NiAs-type BaO, biaxial ε∥ = +1%, (0001) plane; DFT-PBE; ε⊥ (normal to the (0001) plane) -0.353 %
WMo2ReS8 in P3m1, biaxial ε∥ = +1.5%, (0001) plane; PBE+D3(BJ); ε⊥ (normal to the (0001) plane) -0.652 %
Ti2PbC MAX phase, biaxial ε∥ = -1.5%, (0001) plane; DFT-PBEsol; ε⊥ (normal to the (0001) plane) 0.809 %
HfSiC2 in R3m, +1% biaxial strain in the (0001) plane; DFT-PBEsol; ε⊥ (normal to the (0001) plane) -0.541 %